## monoclinic Y$_2$CF (P2/m)
r²SCAN results
log moment slope with log volume: 0.14
hydrostatic bulk modulus: 95.5 GPa

## tetragonal CaNiAsN (P4/nmm)
r²SCAN results
log moment slope with log volume: 3.58
hydrostatic bulk modulus: 110 GPa

## monoclinic C$_7$H$_{11}$MnN$_2$O$_4$P (P2$_1$)
r2SCAN+rVV10 results
log moment slope with log volume: -0.01
hydrostatic bulk modulus: 21.6 GPa

## Ti2PdZn2 (Cmmm)
r²SCAN results
log moment slope with log volume: 1.14
hydrostatic bulk modulus: 128 GPa